Cu3Si2 (R-3m)
functional: r²SCAN
crystal density: 6.72 g/cm³
energy above the convex hull of competing phases: 184 meV per atom
cohesive energy per atom: 4.08 eV/atom
total density of states (TDOS) at EF: 0.26 per eV per atom

tetragonal Co9Fe3Si3B (I4mm, #107)
functional: r²SCAN
crystal density: 7.89 g/cm³
energy above the convex hull of competing phases: 90 meV per atom
cohesive energy per atom: 5.05 eV/atom
total density of states (TDOS) at EF: 0.26 per eV per atom

Li3HTe (Pm-3m)
functional: r²SCAN
crystal density: 3.36 g/cm³
energy above the convex hull of competing phases: 29 meV per atom
cohesive energy per atom: 2.74 eV/atom

monoclinic Y2Ca2NaAsS4 (C2/m, #12)
functional: r²SCAN+rVV10
crystal density: 3.49 g/cm³
energy above the convex hull of competing phases: 52 meV per atom
cohesive energy per atom: 5.13 eV/atom

monoclinic KSb3S5 (P2_1/c, #14)
functional: r²SCAN+rVV10
crystal density: 3.95 g/cm³
energy above the convex hull of competing phases: 6 meV per atom
cohesive energy per atom: 3.31 eV/atom

orthorhombic YGe3 (yttrium germanide) (Cmcm, #63)
functional: r²SCAN
crystal density: 6.16 g/cm³
energy above the convex hull of competing phases: 43 meV per atom
cohesive energy per atom: 4.41 eV/atom
total density of states (TDOS) at EF: 0.30 per eV per atom

Zr3GeB4 (P-6m2)
functional: r²SCAN
crystal density: 6.43 g/cm³
energy above the convex hull of competing phases: 68 meV per atom
cohesive energy per atom: 6.66 eV/atom
total density of states (TDOS) at EF: 0.20 per eV per atom

rhombohedral Rb2Sn2O3 (rubidium tin oxide) (R-3m, #166)
functional: r²SCAN+rVV10
crystal density: 4.79 g/cm³
energy above the convex hull of competing phases: -53 meV per atom
cohesive energy per atom: 4.07 eV/atom

orthorhombic CsYMnS3 (cesium yttrium manganese sulfide) (Cmcm, #63)
functional: r²SCAN+rVV10
crystal density: 3.79 g/cm³
energy above the convex hull of competing phases: -2 meV per atom
cohesive energy per atom: 4.80 eV/atom

orthorhombic ScTiB4 (scandium titanium boride) (Pmma, #51)
functional: GGA-PBEsol
crystal density: 4.16 g/cm³
energy above the convex hull of competing phases: 14 meV per atom
total density of states (TDOS) at EF: 0.23 per eV per atom

cubic Pb2MgMoO6 (lead magnesium molybdenum oxide) (Fm-3m, #225)
functional: r²SCAN+U
crystal density: 8.32 g/cm³
energy above the convex hull of competing phases: 58 meV per atom

cubic Fe-Co-Rh compound Fe2CoRh (Fm-3m, #225)
functional: r²SCAN
crystal density: 9.06 g/cm³
energy above the convex hull of competing phases: 33 meV per atom
cohesive energy per atom: 5.07 eV/atom
total density of states (TDOS) at EF: 0.63 per eV per atom

NiSn(BO3)2 (R-3)
functional: r²SCAN+U
crystal density: 5.17 g/cm³
energy above the convex hull of competing phases: -30 meV per atom

C15 Mn2U
functional: r²SCAN
crystal density: 11.81 g/cm³
energy above the convex hull of competing phases: 121 meV per atom
cohesive energy per atom: 3.93 eV/atom
total density of states (TDOS) at EF: 1.01 per eV per atom
lab value: density = 12.57 g/cm³ (C15)

tetragonal VCr2Si6 (vanadium chromium silicide) (I4/mmm, #139)
functional: r²SCAN
crystal density: 5.01 g/cm³
energy above the convex hull of competing phases: 29 meV per atom
cohesive energy per atom: 4.71 eV/atom
total density of states (TDOS) at EF: 0.29 per eV per atom

hexagonal Mo-Tc-Ni compound MoTc6Ni (P-6m2, #187)
functional: GGA-PBEsol
crystal density: 11.20 g/cm³
energy above the convex hull of competing phases: 101 meV per atom
total density of states (TDOS) at EF: 1.01 per eV per atom